With HSE06, we obtain for Ca2PdAu(010) surface in P2_1/m (film thickness 8.9 Å) a vacuum work function of 2.93 eV.
Calculations on a (001) film of CoNi2Al2 (about 7 Å thick (on the ordered crystal's own axes), with Cu for the outermost Ni) with HSE12s (remark: doubtful) yield a vacuum work function of 4.39 eV.
Calculations on Cu8Al3(100) surface in C2/m (film thickness 8.0 Å) with vdW-DF3-opt2 yield a vacuum work function of 4.69 eV.
Calculations on LaCuIn(10-10) surface in P-62m (film thickness 12.9 Å) with HSE06 yield a vacuum work function of 2.77 eV.
With r2SCAN, we obtain for Ca2Cu4SiGe(10-10) surface in P-3m1 (film thickness 10.6 Å) a vacuum work function of 3.46 eV.
Calculations on RhAs(100) surface in Pnma (film thickness 8.4 Å) with HSE06 yield a vacuum work function of 4.94 eV.
With HSE06, we obtain for Cu3AsTe4(010) surface in Pmn2_1 (film thickness 14.3 Å) a vacuum work function of 5.50 eV.
Calculations on Sr4Te3(10-11) surface in R-3m (film thickness 11.9 Å) with r2SCAN yield a vacuum work function of 2.98 eV.